DFT results

tantala (space group #65), -1.5% (010) biaxial strain, out-of-plane dimension fixed | DFT (LDA) | mean distance to the nearest neighbour 1.908 Å | shortest distance from Ta to its first shell of neighbours 1.886 Å | longest distance from Ta to its first shell of neighbours 2.182 Å
GeSSe, 2D form, keeping the SnSSe lattice | DFT (LDA) | mean distance to the nearest neighbour 2.483 Å | height between the outermost atoms 2.889 Å | mean distance from the Ge site to its 6 nearest neighbours 2.533 Å
rutile hafnia | DFT-PBEsol (remark: doubtful) | mean distance to the nearest neighbour 2.087 Å | lattice constant a 4.839 Å | mean distance from the Hf site to its 6 nearest neighbours 2.089 Å
FeSO4 (space group Cmcm), on the lattice of FeSeO4 | DFT-PBEsol | mean distance to the nearest neighbour 1.685 Å | mean distance from the S site to its 2 nearest neighbours 1.489 Å
Mg2SbSe2 (space group P63/mmc), on the lattice of Mg2SbTe2 | r2SCAN+D3(BJ) | mean distance to the nearest neighbour 2.760 Å | mean distance from the Se site to its 3 nearest neighbours 2.657 Å
GeCSi₁₀ (space group #8), +2.25% [010]/[001] shear strain | DFT-PBE | mean distance to the nearest neighbour 2.219 Å | shortest distance from Ge to its first shell of neighbours 2.209 Å | longest distance from Ge to its first shell of neighbours 2.454 Å
NaLiMn₂O₄ (space group #10), keeping the NaLiCo₂O₄ lattice | DFT-PBE | mean distance to the nearest neighbour 1.990 Å | mean distance from the Mn site to its 6 nearest neighbours 1.998 Å
PbSnO₂ (space group #99), +2% strain along the [001] axis, no transverse cell relaxation | PBE+D3(BJ) | mean distance to the nearest neighbour 2.259 Å | shortest distance from Sn to its first shell of neighbours 2.224 Å | longest distance from Sn to its first shell of neighbours 2.224 Å